r²SCAN gives a (001)-oriented Au₅Ag₂In₃ surface in C2/c (slab thickness = 5.2 Å) an E_surf of 0.7 J m⁻².

AM05 gives In₆N₂AsPSb₂ in Cm an electronic DOS in a window of about ±0.4 eV centered on the Fermi energy of 0.187 states/eV per atom.

HSE predicts that a (110)-oriented Y₈Zn₂In surface in C2/m (slab thickness = 14.4 Å) has a computed band gap of 0.0 eV.

HSE predicts that Ir₂AuSi₂ in I4/mmm has an electronic DOS in a window of about ±0.4 eV centered on the Fermi energy of 0.149 states/eV per atom.

HSE predicts that BaSr3PBr5 in Imm2 has an E_f of -2.1 eV per atom.

HSE predicts that a neutral Ge vacancy in AuGeAs2 in I-42d (32-atom cell) has an electronic DOS in a window of about ±0.4 eV centered on the Fermi energy of 0.412 states/eV per atom.

BEEF-vdW predicts that P substituting for Se (P_Se) (next to 3 Cu and 1 Mn) in Cu₆MnWSe₈ in P4̄m2 (site fraction 1/16) has a total spin moment per cell of 5 Bohr magnetons and a highest spin moment of any atom of 3.133 Bohr magnetons.

OFR2 predicts that As substituting for S (As_S) (next to 4 Bi) in SrBi₂S₄ in Cmcm (6.25% As substitution) has a total spin moment per cell of 1 Bohr magnetons and a highest spin moment of any atom of 0.338 Bohr magnetons.

r²SCAN predicts that a (010)-oriented InAlBSb₃ surface in Cm (slab thickness = 6.2 Å) has a valence band maximum below the vacuum level of 4.9 eV.

OFR2 gives HfNi₂Cu in I4/mmm an electronic DOS in a window of about ±0.4 eV centered on the Fermi energy of 0.408 states/eV per atom.

r2SCAN+D3(BJ) gives a sheet of AsSeCl in P63mc (2 layers) a cleavage energy Ecl of 0.4 J m⁻².

optPBE-vdW predicts that Ir₄NbSn₇ in Immm (close dopant pair) has an electronic DOS in a window of about ±0.4 eV centered on the Fermi energy of 0.390 states/eV per atom.